Computed values

Q: What does DFT (PBE) give for SrRuO3 in I4/mcm (+2% uniaxial strain along [001])?
A: The net moment is 0.38 μB/atom.
Measurements on unstrained SrRuO3 (perovskite) find a saturation moment per atom of 0.32 μB (approximate, ground state).

Q: What does DFT (PBE) give for TiNbCo<sub>4</sub> in F-43m (+1.5% biaxial strain in the (001) plane)?
A: The net moment is 0.26 μB/atom.

Task: estimate the DFT (PBEsol) result for Ni3SO6 in R3.
Answer: net moment 0.20 μB/atom

Q: What does DFT (PBE) give for Fe<sub>4</sub>Co<sub>5</sub>Pt in Cmmm?
A: The net moment is 1.94 μB/atom.

Q: What does DFT (PBEsol) give for Co<sub>2</sub>ZrSnH<sub>6</sub> in Amm2 (-1.6% biaxial strain in the (001) plane)?
A: The net moment is 0.05 μB/atom.

Q: What does PBE+D3(BJ) give for ReSeTe in P3m1 (on the lattice of WSeTe)?
A: The net moment is 0.05 μB/atom.

Q: What does RPBE give for ScCuCr<sub>2</sub>S<sub>4</sub> in P4/mmm (at 5 GPa)?
A: The net moment is 0.00 μB/atom.

Q: What does WC give for InFeO<sub>3</sub> in R3c (spins ferromagnetic)?
A: The net moment is 0.54 μB/atom.

Task: estimate the DFT (PBEsol) result for alpha-FeF<sub>3</sub> (remark: not the ground state).
Answer: net moment 1.25 μB/atom

Q: What does r2SCAN meta-GGA give for VAsBr in Cmmm?
A: The net moment is 0.09 μB/atom.

Q: What does r2SCAN meta-GGA give for CsMgVF<sub>6</sub> in Imma?
A: The net moment is 0.22 μB/atom.

Task: estimate the DFT (PBEsol) result for EuScMn<sub>4</sub>P<sub>4</sub> in P2/m (+2.4% uniaxial strain along [010]).
Answer: net moment 1.41 μB/atom

Q: What does DFT (PBEsol) give for MnAg in Pm-3m (remark: not the ground state)?
A: The net moment is 2.03 μB/atom.

Task: estimate the DFT (PBE) result for ZnMnTe<sub>2</sub> in Pmmm (+2.25% biaxial strain in the (010) plane, other dimensions held).
Answer: net moment 0.00 μB/atom

Q: What does DFT (PBE) give for RuPtPdNi in Pmmm (on the lattice of FePtPdNi)?
A: The net moment is 0.00 μB/atom.

Q: What does DFT (PBEsol) give for CrVBi<sub>2</sub> in P-3m1 (+0.8% biaxial strain in the (0001) plane)?
A: The net moment is 1.19 μB/atom.